At the TM level, a (001) film of Hf2CoNi6 (about 12 Å thick (on the ordered crystal's own axes)) shows a magnetization M of 0.2 Bohr magnetons per atom.
According to HISS, a Co₂AgCu(100) slab in No. 139 (3.6-Å-thick slab) (remark: doubtful: the cells may be in different spin or electronic states, so their differences needn't come from the stated change) has a magnetization M of 1.0 Bohr magnetons per atom.
At the r2SCAN+D3(BJ)-ATM level, a TaTi₂O₆(001) slab in No. 136 (4.5-Å-thick slab) shows a magnetization M of 0.1 Bohr magnetons per atom.
At the TASK level, a sheet of Hf3VSe6Te2 in Pm (1 layer) shows a magnetization M of 0.1 Bohr magnetons per atom.
At the r2SCAN meta-GGA level, a Heusler GdAu₂In(110) slab (7.3-Å-thick slab) shows a magnetization M of 1.8 Bohr magnetons per atom.
At the r2SCAN+SOC level, a Mn₂Ga₂Si(0001) slab in No. 164 (10.0-Å-thick slab) shows a magnetization M of 1.0 Bohr magnetons per atom.
At the DFT (PBEsol) level, Rb₂CuCl₂Br₂ in No. 64 shows a magnetization M of 0.1 Bohr magnetons per atom.
According to HSE06 hybrid DFT, Ni₃Fe₃Cu₂ in No. 65 has a magnetization M of 1.5 Bohr magnetons per atom.